DFT results

rhombohedral PdCaF6 (R-3) / DFT-r2SCAN / calculated band gap 2.68 eV